Calculated properties

* pseudomorphic Al on 1L-MoS₂: GGA-PBEsol (remark: the same calculation in r2SCAN+rVV10 missed its lab check on wetting) energy per atom to add monolayer 1 from the unstrained bulk metal (negative if it wets) 0.97 eV, energy per atom to add monolayer 2 from the unstrained bulk metal 0.20 eV, energy per atom to add monolayer 3 from the unstrained bulk metal 0.07 eV, change in surface energy from the first monolayer, against the bulk metal 1.82 J/m², binding energy per atom of the first monolayer against free atoms (positive if bound) 2.84 eV
* N,N'-di-tert-butylacetamidine adsorbed on bare Cu(111), coverage 0.67 per nm², intact: rev-vdW-DF2 (remark: the same calculation in r2SCAN+rVV10 missed its lab check) adsorption energy (negative if bound) -0.76 eV
* amorphous ternary oxide containing indium and zinc in a mole ratio of 1 to 3, Zn atom (neighbours O at 1.89, 1.98, 2.03 and 2.06 Å; H at 1.98 Å; nearest metal Zn at 2.95 Å; 1.98 Å from the defect) at interstitial H (charge 0; as H on metal; nearest metals Zn at 1.8 Å, Zn at 2.0 Å, In at 2.3 Å, In at 3.0 Å and Zn at 3.1 Å): r²SCAN (remark: a learned potential made the glass; the structure isn't a minimum in HSE06; the isotropic part lacks core polarization; this form is never the stable one in HSE06) isotropic ⁶⁷Zn hyperfine coupling -33.5 MHz, principal ⁶⁷Zn hyperfine value (smallest in size) -26.2 MHz, principal ⁶⁷Zn hyperfine value (middle in size) -34.2 MHz, principal ⁶⁷Zn hyperfine value (largest in size) -39.9 MHz
* α-alumina [R3̄c, rhombohedral], substitutional Hf on the Al site, with the pure elements as reservoirs: HSE (remark: a hybrid suits this metal reservoir poorly; not checked against measurements) formation energy with Fermi level in mid gap 0.75 eV, most stable charge with Fermi level in mid gap 1 e, formation energy with Fermi level at valence band top (charge +1) -3.31 eV, formation energy with Fermi level at valence band top (charge 0) 3.45 eV, formation energy with Fermi level at valence band top (charge -1) 10.84 eV, formation energy with Fermi level at valence band top (charge -3) 26.70 eV
* amorphous ternary oxide containing indium and zinc in a mole ratio of 1 to 5, O atom (bonded to 1 In and 3 Zn; 3.87 Å from the defect) at interstitial H (charge +1; as a hydroxyl; nearest metals Zn at 2.4 Å, Zn at 2.5 Å, Zn at 2.6 Å, Zn at 2.6 Å and Zn at 2.7 Å): r²SCAN (remark: not checked against measurements; a learned potential made the glass; includes a lasting rearrangement of the glass; without the cell's charged background, about 0.2 eV higher per unit of positive charge; with the core hole its sign may differ) initial-state O 1s binding-energy shift (relative to its element's mean in the defect-free film) -0.25 eV, initial-state O 1s binding-energy shift (relative to the same atom without the defect) -0.12 eV
* ruthenium [P6₃/mmc, hexagonal], free-standing (101̄0) slab, 2.35 nm thick,, 20 atomic layers, both faces Ru-terminated and cut 0.78 Å above the next layer, 300 K, current along [1-210]: RPBE on rescaled r²SCAN geometries (remark: not checked against measurements; functionals differ widely on its moments) ballistic conductance per width (Fermi level shifted by -0.2 eV) 38.2 G₀/nm, ballistic conductance per width (Fermi level shifted by -0.1 eV) 37.7 G₀/nm, ballistic conductance per width (Fermi level shifted by +0.1 eV) 37.1 G₀/nm, ballistic conductance per width (Fermi level shifted by +0.2 eV) 39.6 G₀/nm
* amorphous InGaZnO_x (In/Ga/Zn molar ratio 1/3/2), O atom (neighbours Ga at 1.84 Å (which has 4 O), Ga at 1.86 Å (5 O), Zn at 1.91 Å (5 O)), defect-free, quenched sample 3, 1 eV broadening, energy scale calibrated to ZnO's measured peak: r²SCAN with half a core hole (remark: such values missed their lab check; a learned potential made the glass) onset of the O K-edge absorption (where the cross-section reaches 0.25 Mb) 532.31 eV, centroid of the O K-edge absorption (over 528 to 548 eV) 539.45 eV, peak energy of the O K-edge absorption (1st of 3 peaks) 535.7 eV, peak energy of the O K-edge absorption (2nd of 3 peaks) 539.9 eV, peak energy of the O K-edge absorption (3rd of 3 peaks) 545.8 eV
* clean TiN(100) surface, C atom (bonded to 3 C and Ru; one of 2 alike) of intact adsorbed tricarbonyl(2,3-dimethylbutadiene)ruthenium, coverage 0.86 per nm²: r²SCAN on r²SCAN+rVV10 geometries (remark: a charge-transfer final state, so the main line may lie higher) Bader charge of C (with the core hole, counting its charge) -1.19 e, adsorbate's gain of Bader electrons with the core hole (which overstates the charge transfer) 0.81
* amorphous HfO2 with 6.7 OH per nm², reaction ethanedithiol → C2H5S2* + H* (by S-H scission; ethanedithiol = 1,2-ethanedithiol), 1.19 nm² cell: rev-vdW-DF2//r²SCAN+rVV10 (remark: r2SCAN+rVV10 missed its lab check on barriers; one patch of a glass that a learned potential made) activation barrier (from the adsorbed state) 0.32 eV, transition-state energy (relative to the separated reactants) -0.76 eV
* the gas-phase oxidative addition MoCp2 + H2 → MoH2Cp2: PBE0-D3(BJ)//ωB97X-D3(BJ) (remark: the same calculation in ωB97M-V missed its lab check on transition metals' reaction enthalpies) reaction enthalpy at 298 K -114.5 kJ/mol
* cuprite cuprous oxide, copper divacancy, in its lowest form at each charge: HSEsol (remark: the supercell may bias an open shell's anisotropy; not checked against measurements) lowest principal value of the elastic dipole (positive if it expands the crystal) (charge 0) -14.6 eV, middle principal value of the elastic dipole (positive if it expands the crystal) (charge 0) -12.8 eV, highest principal value of the elastic dipole (positive if it expands the crystal) (charge 0) -12.2 eV
* h-BN-like bulk GaN (layers kept flat) with 6.25% of the cations replaced by Mg and 2.08% of the N atoms removed for charge compensation, stress-free, one quasi-random Ga45Mg3N47 cell: r²SCAN+rVV10 volume per cation site 22.25 Å³, c/a ratio 1.386
* C on Si's site near the interface of SiO2 on 4H-SiC(1-100), 1.1 Å into the 4H-SiC from interface 1, at a site bonded to 3 C + 1 O: HSE (remark: one site in one model; this method missed its lab check) isotropic C-13 hyperfine coupling of the atom with the most spin (charge state -1) 126.8 MHz
* amorphous In-Ga-Zn oxide (In:Ga:Zn = 3:1:2), In atom (bonded to 5 O and 1 H; to 6 O without the defect; 2.32 Å from the defect) at an O vacancy holding two H (charge +2; as one H on metal and a hydroxyl; the missing O was bonded to 4 In; nearest metals In at 2.0 Å, In at 2.2 Å, In at 2.3 Å, In at 2.5 Å and Ga at 3.5 Å): r²SCAN (remark: not checked against measurements; a learned potential made the glass; includes a lasting rearrangement of the glass; without the cell's charged background, about 0.2 eV higher per unit of positive charge; with the core hole its sign may differ) initial-state In 1s binding-energy shift (relative to its element's mean in the defect-free film) 0.70 eV, initial-state In 1s binding-energy shift (relative to the same atom without the defect) 0.37 eV
* clean MgO(100) surface, Mo atom (bonded to 2 O and 2 Cl, and to O of the surface) of intact adsorbed MoO2Cl2, coverage 0.71 per nm²: r²SCAN on r²SCAN+rVV10 geometries (remark: a bond of the surface opens; less sure, as electrons probably drifted into a level that the hole pulls down) Bader charge of Mo (with the core hole, counting its charge) 2.17 e, adsorbate's gain of Bader electrons with the core hole (which overstates the charge transfer) 0.58
* amorphous InGaZnO_x (In/Ga/Zn molar ratio 1/1/4), Zn atom (bonded to 4 O; 3.61 Å from the defect) at an O vacancy holding one H (charge -1; as H on metal; the missing O was bonded to 1 In and 3 Zn; nearest metals Zn at 1.6 Å, Zn at 1.8 Å, In at 2.0 Å, Zn at 2.1 Å and Zn at 3.5 Å): HSE06 on r²SCAN geometries (remark: such values missed their lab check; a learned potential made the glass; it may ionize in a larger cell; metals trap two of the electrons, and in HSE06 such forms are almost never as stable as charge +1) quadrupole coupling C_Q of ⁶⁷Zn -33.5 MHz
* reaction 19/6 NiAl(s) + NiCl2(g) → 5/6 Ni5Al3(s) + 2/3 AlCl3(s): rev-vdW-DF2 (remark: this method missed its lab check, putting depositions too far uphill) electronic reaction energy -3.90 eV, reaction free energy with each gas at 1 bar (200 °C) -2.82 eV, reaction free energy with each gas at 1 bar (300 °C) -2.61 eV, reaction free energy with each gas at 1 bar (400 °C) -2.40 eV
* the gas-phase dissociative ionization e⁻ + P(O)H → PH⁺ + O + 2 e⁻: r²SCAN-D4//ωB97X-D3(BJ) (remark: not checked against measurements) thermochemical threshold energy at 0 K 16.06 eV
* Mo(110)-(2×1) with 0.5 ML of O in threefold hollow sites, C atom (in CH3; bonded to 3 H, and to 2 Mo of the surface) of reacted InMe3 (split into CH3In (on Mo) and 2 × CH3 (on Mo)), coverage 0.89 per nm²: r²SCAN+rVV10 (remark: other products may be lower) bond length C-H 1.10 Å, shortest bond length C-Mo (to the surface) 2.26 Å, longest bond length C-Mo (to the surface) 2.48 Å, height above the adsorbate-free surface's top heavy atom 0.9 Å
* interstitial O in non-crystalline In-Zn oxide of metal ratio In:Zn = 1:2, at a site where it rests at charge 0 as a peroxide ion, with O bonded to In at 2.18 Å, In at 2.23 Å, In at 2.32 Å, and O bonded to Zn at 2.02 Å, Zn at 2.05 Å, Zn at 2.27 Å, Fermi level at the conduction band minimum, against ½O2: DD-PBE0 (remark: a learned potential made the glass; not checked against measurements, and a related check on crystals missed; one site in one model) formation energy (charge -2) -0.98 eV
* HCO adsorbate on the Ni/Si-terminated NiSi(111) facet: RPBE//rev-vdW-DF2 (remark: the same calculation in rev-vdW-DF2 missed its lab check) formation energy (against CH4(g), H2O(g) and H2(g)) 1.27 eV
* Ge⁺ + SiH₃ + 2e⁻ product channel in the electron ionization of gas-phase Ge(SiH₃): PBE0-D3(BJ)//ωB97X-D3(BJ) (remark: not checked against measurements) thermochemical threshold energy at 0 K 10.18 eV
* hydroxylated m-ZrO₂(1̄11) with 4.5 bridging OH/nm², reaction O-H* + Zr(NMe2)4 → O-Zr(NMe2)3* + HNMe2 (Zr(NMe2)4 = tetrakis(dimethylamido)zirconium) at a full inhibitor layer of (dimethylamino)trimethylsilane (bound by SiMe3(NMe2) + H* → SiC3H9* + C2H7N; 3.0 per nm²), less one molecule per cell,, 1.33 nm² cell, gas at 10 Pa: transition-state theory on r²SCAN+rVV10 (remark: not checked against measurements; a higher saddle may lie on the way; an unconfirmed saddle; with estimated vibrations) log10 of the net rate per site in s⁻¹, ignoring competing reactions (150 °C) 1.0, log10 of the net rate per site in s⁻¹, ignoring competing reactions (250 °C) -0.3, log10 of the net rate per site in s⁻¹, ignoring competing reactions (350 °C) -1.3
* the aqueous cleavage of the Si-Br bond of SiH3-Br by HF2⁻, 3 further explicit waters, etchant at 1 mol/L, an alternative to the lowest path found, associative path: DLPNO-CCSD(T)/CBS//B3LYP-D4 plus ωB97M-V/SMD solvation (remark: this method missed its lab check; rough, as a constrained structure stands in for a saddle) Gibbs energy barrier at 25 °C (largest rise from the reactants or any minimum reached first) 32.1 kJ/mol
* cristobalite-like germanium diselenide [I4̄2d, tetragonal], Na at an interstitial site: r²SCAN+rVV10 (remark: this charge state isn't settled) distance from the Na atom to its nearest neighbour, Se (charge +1) 2.74 Å, distance from the Na atom to its nearest neighbour, Se (charge -1) 2.69 Å, distance from the Na atom to its nearest neighbour, Se (charge -2) 2.68 Å, distance from the Na atom to its nearest neighbour, Se (charge -3) 2.66 Å
* amorphous ternary oxide containing indium and zinc in a mole ratio of 5 to 1, In atom (bonded to 4 O; to 5 O without the defect; 2.68 Å from the defect) at an O vacancy (charge 0; the missing O was bonded to 4 In; nearest metals In at 2.1 Å, In at 2.2 Å, In at 2.6 Å, In at 2.7 Å and Zn at 3.3 Å): r²SCAN (remark: such values missed their lab check, which had only other elements; a learned potential made the glass; the structure isn't a minimum in HSE06) quadrupole coupling C_Q of ¹¹⁵In 307 MHz, field-gradient asymmetry η 0.24
* H-terminated Si(100)-(2×1) (initially one H per dimer atom) with 5.1 H atoms per nm² replaced by F, recoil ejection of F from the surface, kick along the outward normal to the F atom, which has 1 F-Si bond to the surface and is outermost, 1.18 nm² cell at 0 K: r²SCAN molecular dynamics (remark: not checked against measurements) outward kinetic energy left to the F once it has escaped (estimated after a recoil of 6.846 eV) 0.17 eV, outward kinetic energy left to the F once it has escaped (estimated after a recoil of 8.34 eV) 1.96 eV
* alpha-quartz SiO2 [P3221], N on O's site next to interstitial F, charge +1, spin 1/2, about C1 symmetry, nucleus: O with 2 Si at 1.58 to 1.63 Å, 2.73 Å from the atom with the most spin: r²SCAN on HSE06 geometries quadrupole coupling eQVzz/h of ¹⁷O -5.07 MHz, net spin on the atom (in its Voronoi cell) 0.026 electrons
* the aqueous equilibrium [Al(C2O4)(H2O)4]⁺ + C2O4²⁻ ⇌ [Al(C2O4)2(H2O)2]⁻ + 2 H2O, ligand, in any protonation state: oxalate: ωB97M-V/SMD//B3LYP-D4 with no outer waters (remark: this method missed its lab check; the method's mean absolute error on like measurements is 8.1 log units) log10 of the binding constant at 25 °C 20.4, standard Gibbs energy of reaction at 25 °C -116.7 kJ/mol
* fragmentation of adsorbed Ta(CH₃)₂ into Ta(CH₃) and CH₃ adspecies on Al-terminated Al₃Ta(110): harmonic transition-state theory on optB88-vdW//rev-vdW-DF2 (remark: the same calculation in rev-vdW-DF2 missed its lab check on barriers; the saddle has no imaginary mode on a rigid slab) log10 of the forward rate constant in s⁻¹ (200 °C) 4.0, log10 of the forward rate constant in s⁻¹ (300 °C) 5.5, log10 of the forward rate constant in s⁻¹ (400 °C) 6.6, log10 of the backward rate constant in s⁻¹ (300 °C, per site at unit coverages) 9.3
* beta-gallium oxide, pair made of substitutional N on the O site and substitutional Li on the Ga site, in its lowest form at each charge: HSE (remark: the supercell may bias an open shell's anisotropy; its two charges lie on unlike sites or axes; not checked against measurements) transition level above the valence band top at a hydrostatic volume change of -1.5% (+2/+1) 2.072 eV, transition level above the valence band top at a hydrostatic volume change of +1.5% (+2/+1) 2.009 eV, transition level above the valence band top at -2% biaxial strain in the (001) plane (+2/+1) 1.904 eV, transition level above the valence band top at +2% biaxial strain in the (001) plane (+2/+1) 2.057 eV, transition level above the valence band top at -1% strain under uniaxial stress along [100] (+2/+1) 2.009 eV, transition level above the valence band top at +1% strain under uniaxial stress along [100] (+2/+1) 2.072 eV
* H-free amorphous silicon oxycarbide with 9 at.% C (Si₄₂C₁₀O₆₄ model), one triplet O2 molecule, at one cell's bottleneck, in a ring of 10 Si, 1 C and 9 O atoms, centred 2.35 Å from the nearest atom of the undisturbed glass, closest contact O to O 2.49 Å, at the transition state: r²SCAN+rVV10 (remark: the glass is a bond-switching model; the search can miss sites where the gas takes an electron or reacts) harmonic wavenumber of the guest with the glass held still (highest mode) 1620 cm-1, harmonic wavenumber of the guest with the glass held still (2nd highest mode) 280 cm-1, harmonic wavenumber of the guest with the glass held still (3rd highest mode) 220 cm-1, harmonic wavenumber of the guest with the glass held still (4th highest mode) 130 cm-1, harmonic wavenumber of the guest with the glass held still (5th highest mode) 100 cm-1